Computed values

compound	system	functional	remark	result
amorphous SiO₂ with 4.1×10¹⁴ OH/cm²	reaction O-[C4H12NSi]* + AlMe3 → O-AlMe2* + [C4H12NSi]Me (AlMe3 = trimethylaluminium) at a full inhibitor layer of bis(dimethylamino)dimethylsilane (bound by SiMe2(NMe2)2 + H* → SiC4H12N* + C2H7N; 2.1 per nm²), simulation cell cross-section 1.45 nm²	optB88-vdW//r2SCAN+rVV10	not checked against measurements; one patch of a glass that a learned potential made; the slab has a lower form	ΔE_TS (vs. separated reactants) 0.62 eV; activation energy E_a referenced to the adsorbed state 1.88 eV; reaction energy with the products still adsorbed, referenced to the separated reactants -1.49 eV
a-InGaZnO₄	reaction Zn-O + H2O → Zn-OH + H-O of one molecule with one Zn-O bond, at one 1.97 Å bond chosen for a low-energy saddle point, where the Zn under attack has 4 O neighbours and the leaving O has 2 Zn and 2 In, its other bonds lying at 84°, 113° and 166° to this one	PBE0-D3(BJ) on r2SCAN+rVV10 geometries	barely checked against measurements; a learned potential made the glass; other bonds change too; probably about 0.2 eV too low, to judge by coupled cluster on molecules; the search is unsure in glasses with a metal; includes the molecule's move from another atom, where it may react more easily; the attacked bond doesn't fully break	barrier height from the molecule's lowest-energy configuration adjacent to the bond 0.28 eV